Computed values

Compound  Space group  Case  Theory  Remark  Orientationally averaged effective hole mass (harmonic average) [m_e]
orthorhombic In₃GaAl₂As₆  C222  -  MS0  -  0.132
tetragonal K₂CuAuI₆  I4/mmm  -  PBEsol  -  0.215
rhombohedral NaScPb₂O₆  R3  -  r2SCAN  doubtful  3.192
monoclinic C₃F₃BrN₂S₃  P2₁/m  -  rVV10  doubtful  2.190
orthorhombic Al₂PAs  Pmn2₁  +2.4% [010] uniaxial strain, lateral dimensions fixed  PBEsol+D3(BJ)  -  0.355
C6H3F3  C2/c  -  r²SCAN+D3(BJ)  doubtful  6.914
trigonal magnesium hexafluorogermanate  P3̄1c  -  MVS  doubtful  7.301
orthorhombic CaSn₂ZnO₄  Imm2  -  r²SCAN+D3(BJ)  -  0.497